First-principles data

At the r²SCAN + SOC level, conduction electrons in La2WN4 (No. 70) shows a Seebeck coefficient at 900 K (doping 1e+18 per cm³) of -548 μV/K, a Seebeck coefficient at 900 K (doping 1e+19 per cm³) of -352 μV/K and a Seebeck coefficient at 900 K (doping 1e+20 per cm³) of -169 μV/K.

According to HSE06 + SOC, conduction electrons in RbAl(SO4)2 (No. 164) has a Seebeck coefficient at 900 K (doping 1e+18 per cm³) of -552 μV/K, a Seebeck coefficient at 900 K (doping 1e+19 per cm³) of -355 μV/K and a Seebeck coefficient at 900 K (doping 1e+20 per cm³) of -170 μV/K.

At the r²SCAN + SOC level, holes in CaAl2O4 (P21/c) (remark: The holes are so heavy that they may hop rather than move in bands, which the calculation assumes) shows a Seebeck coefficient at 900 K (doping 1e+18 per cm³) of 880 μV/K, a Seebeck coefficient at 900 K (doping 1e+19 per cm³) of 682 μV/K, a Seebeck coefficient at 900 K (doping 1e+20 per cm³) of 483 μV/K and a Seebeck coefficient at 900 K (doping 1e+21 per cm³) of 287 μV/K.

At the r²SCAN + SOC level, p-type carriers in Sc2Te3 (No. 70) (remark: The undoped crystal's own electrons and holes change the coefficient by 10 μV/K or more up to 10¹⁹ per cm³ at 300 K, up to 10²⁰ at 600 K and up to 10²⁰ at 900 K, and the second set's often at heavier doping and lower temperature too. Those values, of which some even have their sign reversed, hang on the overlap, and on giving electrons and holes the same relaxation time. r2SCAN can close a real gap. HSE06 gives these bands a gap of 0.26 eV) shows a Seebeck coefficient at 900 K (doping 1e+18 per cm³) of -12 μV/K, a Seebeck coefficient at 900 K (doping 1e+19 per cm³) of -3 μV/K and a Seebeck coefficient at 900 K (doping 1e+20 per cm³) of 67 μV/K.

According to r²SCAN + SOC, p-type carriers in OI-HfO2 has a Seebeck coefficient at 900 K (doping 1e+18 per cm³) of 867 μV/K, a Seebeck coefficient at 900 K (doping 1e+19 per cm³) of 668 μV/K, a Seebeck coefficient at 900 K (doping 1e+20 per cm³) of 470 μV/K and a Seebeck coefficient at 900 K (doping 1e+21 per cm³) of 276 μV/K.

According to HSE06 + SOC, p-type carriers in BeCdGe2As4 (No. 82) has a Seebeck coefficient at 900 K (doping 1e+18 per cm³) of 578 μV/K, a Seebeck coefficient at 900 K (doping 1e+19 per cm³) of 424 μV/K, a Seebeck coefficient at 900 K (doping 1e+20 per cm³) of 244 μV/K and a Seebeck coefficient at 900 K (doping 1e+21 per cm³) of 110 μV/K.

At the r²SCAN + SOC level, conduction electrons in BiAsTe3 (No. 11) (remark: The undoped crystal's own electrons and holes change the coefficient by 10 μV/K or more up to 10¹⁸ per cm³ at 300 K, up to 10¹⁹ at 600 K and up to 10²⁰ at 900 K, and the second set's often at heavier doping and lower temperature too. Those values hang on the gap, and on giving electrons and holes the same relaxation time. r2SCAN usually makes a gap too narrow. HSE06 gives these bands a gap of 0.40 eV) shows a Seebeck coefficient at 900 K (doping 1e+18 per cm³) of -67 μV/K, a Seebeck coefficient at 900 K (doping 1e+19 per cm³) of -87 μV/K, a Seebeck coefficient at 900 K (doping 1e+20 per cm³) of -173 μV/K and a Seebeck coefficient at 900 K (doping 1e+21 per cm³) of -65 μV/K.

According to HSE06 + SOC, p-type carriers in SrSc2S4 (No. 62) has a Seebeck coefficient at 900 K (doping 1e+18 per cm³) of 661 μV/K, a Seebeck coefficient at 900 K (doping 1e+19 per cm³) of 463 μV/K, a Seebeck coefficient at 900 K (doping 1e+20 per cm³) of 273 μV/K and a Seebeck coefficient at 900 K (doping 1e+21 per cm³) of 121 μV/K.

At the r²SCAN + SOC level, electrons in AgSb(SO4)2 (R-3) shows a Seebeck coefficient at 900 K (doping 1e+18 per cm³) of -610 μV/K, a Seebeck coefficient at 900 K (doping 1e+19 per cm³) of -413 μV/K, a Seebeck coefficient at 900 K (doping 1e+20 per cm³) of -224 μV/K and a Seebeck coefficient at 900 K (doping 1e+21 per cm³) of -79 μV/K.

At the r²SCAN + SOC level, electrons in antifluorite K2PtCl6 (Fm-3m) shows a Seebeck coefficient at 900 K (doping 1e+18 per cm³) of -678 μV/K, a Seebeck coefficient at 900 K (doping 1e+19 per cm³) of -480 μV/K, a Seebeck coefficient at 900 K (doping 1e+20 per cm³) of -284 μV/K and a Seebeck coefficient at 900 K (doping 1e+21 per cm³) of -108 μV/K.

At the r²SCAN + SOC level, holes in RbLaS2 (R-3m) shows a Seebeck coefficient at 900 K (doping 1e+18 per cm³) of 859 μV/K, a Seebeck coefficient at 900 K (doping 1e+19 per cm³) of 660 μV/K, a Seebeck coefficient at 900 K (doping 1e+20 per cm³) of 463 μV/K and a Seebeck coefficient at 900 K (doping 1e+21 per cm³) of 270 μV/K.

At the HSE06 + SOC level, p-type carriers in AgGaAl4S8 (No. 111) shows a Seebeck coefficient at 900 K (doping 1e+18 per cm³) of 746 μV/K, a Seebeck coefficient at 900 K (doping 1e+19 per cm³) of 548 μV/K, a Seebeck coefficient at 900 K (doping 1e+20 per cm³) of 349 μV/K and a Seebeck coefficient at 900 K (doping 1e+21 per cm³) of 153 μV/K.

At the HSE06 + SOC level, electrons in Mg3Ga2S6 (R3) shows a Seebeck coefficient at 900 K (doping 1e+18 per cm³) of -505 μV/K, a Seebeck coefficient at 900 K (doping 1e+19 per cm³) of -310 μV/K and a Seebeck coefficient at 900 K (doping 1e+20 per cm³) of -136 μV/K.

According to r²SCAN + SOC, conduction electrons in full-Heusler Ba2AuSb (remark: The undoped crystal's own electrons and holes change the coefficient by 10 μV/K or more up to 10¹⁹ per cm³ at 900 K, and the second set's often at heavier doping and lower temperature too. Those values hang on the gap, and on giving electrons and holes the same relaxation time. r2SCAN usually makes a gap too narrow. HSE06 gives these bands a gap of 0.90 eV) has a Seebeck coefficient at 900 K (doping 1e+18 per cm³) of -279 μV/K, a Seebeck coefficient at 900 K (doping 1e+19 per cm³) of -448 μV/K, a Seebeck coefficient at 900 K (doping 1e+20 per cm³) of -269 μV/K and a Seebeck coefficient at 900 K (doping 1e+21 per cm³) of -110 μV/K.

At the r²SCAN + SOC level, p-type carriers in Sr2TiO3F2 (No. 129) shows a Seebeck coefficient at 900 K (doping 1e+18 per cm³) of 690 μV/K, a Seebeck coefficient at 900 K (doping 1e+19 per cm³) of 491 μV/K, a Seebeck coefficient at 900 K (doping 1e+20 per cm³) of 293 μV/K and a Seebeck coefficient at 900 K (doping 1e+21 per cm³) of 102 μV/K.

According to r²SCAN + SOC, electrons in SrZnBi2 (I4/mmm) (remark: The undoped crystal's own electrons and holes change the coefficient by 10 μV/K or more up to 10²⁰ per cm³ at 300 K, up to 10²¹ at 600 K and up to 10²¹ at 900 K, and the second set's often at heavier doping and lower temperature too. Those values hang on the overlap, and on giving electrons and holes the same relaxation time. r2SCAN can close a real gap. HSE06 gives these bands no gap) has a Seebeck coefficient at 900 K (doping 1e+18 per cm³) of -51 μV/K, a Seebeck coefficient at 900 K (doping 1e+19 per cm³) of -52 μV/K, a Seebeck coefficient at 900 K (doping 1e+20 per cm³) of -57 μV/K and a Seebeck coefficient at 900 K (doping 1e+21 per cm³) of -70 μV/K.

At the r²SCAN + SOC level, p-type carriers in IrSbTe (No. 198) (remark: The undoped crystal's own electrons and holes change the coefficient by 10 μV/K or more up to 10¹⁸ per cm³ at 900 K, and the second set's often at heavier doping and lower temperature too. Those values hang on the gap, and on giving electrons and holes the same relaxation time. r2SCAN usually makes a gap too narrow. HSE06 gives these bands a gap of 1.22 eV) shows a Seebeck coefficient at 900 K (doping 1e+18 per cm³) of 464 μV/K, a Seebeck coefficient at 900 K (doping 1e+19 per cm³) of 526 μV/K, a Seebeck coefficient at 900 K (doping 1e+20 per cm³) of 336 μV/K and a Seebeck coefficient at 900 K (doping 1e+21 per cm³) of 149 μV/K.

At the r²SCAN + SOC level, p-type carriers in α-Zr2O(PO4)2 shows a Seebeck coefficient at 900 K (doping 1e+18 per cm³) of 818 μV/K, a Seebeck coefficient at 900 K (doping 1e+19 per cm³) of 619 μV/K, a Seebeck coefficient at 900 K (doping 1e+20 per cm³) of 421 μV/K and a Seebeck coefficient at 900 K (doping 1e+21 per cm³) of 224 μV/K.

At the r²SCAN + SOC level, electrons in BeSnN2 (Pna21) shows a Seebeck coefficient at 900 K (doping 1e+18 per cm³) of -455 μV/K, a Seebeck coefficient at 900 K (doping 1e+19 per cm³) of -262 μV/K and a Seebeck coefficient at 900 K (doping 1e+20 per cm³) of -104 μV/K.

At the HSE06 + SOC level, conduction electrons in LiBaAs (No. 187) shows a Seebeck coefficient at 900 K (doping 1e+18 per cm³) of -573 μV/K, a Seebeck coefficient at 900 K (doping 1e+19 per cm³) of -382 μV/K, a Seebeck coefficient at 900 K (doping 1e+20 per cm³) of -234 μV/K and a Seebeck coefficient at 900 K (doping 1e+21 per cm³) of -168 μV/K.

At the HSE06 level, holes in HoRh3C (Pm-3m) shows a Seebeck coefficient at 900 K (doping 1e+18 per cm³) of 37 μV/K, a Seebeck coefficient at 900 K (doping 1e+19 per cm³) of 37 μV/K, a Seebeck coefficient at 900 K (doping 1e+20 per cm³) of 46 μV/K and a Seebeck coefficient at 900 K (doping 1e+21 per cm³) of 117 μV/K.

At the HSE06 + SOC level, p-type carriers in NaP15 (No. 2) shows a Seebeck coefficient at 900 K (doping 1e+18 per cm³) of 755 μV/K, a Seebeck coefficient at 900 K (doping 1e+19 per cm³) of 557 μV/K, a Seebeck coefficient at 900 K (doping 1e+20 per cm³) of 359 μV/K and a Seebeck coefficient at 900 K (doping 1e+21 per cm³) of 163 μV/K.

According to HSE06 + SOC, electrons in AgCuHgSnS4 (I-4) has a Seebeck coefficient at 900 K (doping 1e+18 per cm³) of -335 μV/K, a Seebeck coefficient at 900 K (doping 1e+19 per cm³) of -192 μV/K and a Seebeck coefficient at 900 K (doping 1e+20 per cm³) of -75 μV/K.

According to r²SCAN + SOC, p-type carriers in CaAgAlF6 (No. 163) (remark: The holes are so heavy that they may hop rather than move in bands, which the calculation assumes) has a Seebeck coefficient at 900 K (doping 1e+18 per cm³) of 874 μV/K, a Seebeck coefficient at 900 K (doping 1e+19 per cm³) of 676 μV/K, a Seebeck coefficient at 900 K (doping 1e+20 per cm³) of 477 μV/K and a Seebeck coefficient at 900 K (doping 1e+21 per cm³) of 277 μV/K.

According to r²SCAN + SOC, holes in NaGaH3BP2O10 (C2/c) (remark: The holes are so heavy that they may hop rather than move in bands, which the calculation assumes) has a Seebeck coefficient at 900 K (doping 1e+18 per cm³) of 876 μV/K, a Seebeck coefficient at 900 K (doping 1e+19 per cm³) of 678 μV/K, a Seebeck coefficient at 900 K (doping 1e+20 per cm³) of 480 μV/K and a Seebeck coefficient at 900 K (doping 1e+21 per cm³) of 281 μV/K.

At the r²SCAN + SOC level, conduction electrons in CaAl2Sb2O7 (No. 155) shows a Seebeck coefficient at 900 K (doping 1e+18 per cm³) of -706 μV/K, a Seebeck coefficient at 900 K (doping 1e+19 per cm³) of -508 μV/K, a Seebeck coefficient at 900 K (doping 1e+20 per cm³) of -309 μV/K and a Seebeck coefficient at 900 K (doping 1e+21 per cm³) of -116 μV/K.

At the r²SCAN + SOC level, electrons in CaTi5O11 (Pnma) shows a Seebeck coefficient at 900 K (doping 1e+18 per cm³) of -802 μV/K, a Seebeck coefficient at 900 K (doping 1e+19 per cm³) of -604 μV/K, a Seebeck coefficient at 900 K (doping 1e+20 per cm³) of -406 μV/K and a Seebeck coefficient at 900 K (doping 1e+21 per cm³) of -209 μV/K.

At the r²SCAN + SOC level, p-type carriers in In2GeSe4 (No. 12) (remark: The undoped crystal's own electrons and holes change the coefficient by 10 μV/K or more up to 10¹⁹ per cm³ at 600 K and up to 10²⁰ at 900 K, and the second set's often at heavier doping and lower temperature too. Those values, of which some even have their sign reversed, hang on the gap, and on giving electrons and holes the same relaxation time. r2SCAN usually makes a gap too narrow. HSE06 gives these bands a gap of 0.56 eV) shows a Seebeck coefficient at 900 K (doping 1e+18 per cm³) of -25 μV/K, a Seebeck coefficient at 900 K (doping 1e+19 per cm³) of 44 μV/K, a Seebeck coefficient at 900 K (doping 1e+20 per cm³) of 236 μV/K and a Seebeck coefficient at 900 K (doping 1e+21 per cm³) of 107 μV/K.

At the HSE06 + SOC level, conduction electrons in kesterite Ag2ZnSnS4 shows a Seebeck coefficient at 900 K (doping 1e+18 per cm³) of -428 μV/K, a Seebeck coefficient at 900 K (doping 1e+19 per cm³) of -237 μV/K and a Seebeck coefficient at 900 K (doping 1e+20 per cm³) of -89 μV/K.

At the r²SCAN + SOC level, conduction electrons in BiInS3 (No. 62) shows a Seebeck coefficient at 900 K (doping 1e+18 per cm³) of -580 μV/K, a Seebeck coefficient at 900 K (doping 1e+19 per cm³) of -384 μV/K, a Seebeck coefficient at 900 K (doping 1e+20 per cm³) of -197 μV/K and a Seebeck coefficient at 900 K (doping 1e+21 per cm³) of -65 μV/K.

At the HSE06 + SOC level, conduction electrons in Ba3Al2P4 (No. 15) shows a Seebeck coefficient at 900 K (doping 1e+18 per cm³) of -693 μV/K, a Seebeck coefficient at 900 K (doping 1e+19 per cm³) of -495 μV/K, a Seebeck coefficient at 900 K (doping 1e+20 per cm³) of -299 μV/K and a Seebeck coefficient at 900 K (doping 1e+21 per cm³) of -113 μV/K.

According to HSE06 + SOC, conduction electrons in Cu2O (No. 74) has a Seebeck coefficient at 900 K (doping 1e+18 per cm³) of -378 μV/K, a Seebeck coefficient at 900 K (doping 1e+19 per cm³) of -222 μV/K and a Seebeck coefficient at 900 K (doping 1e+20 per cm³) of -85 μV/K.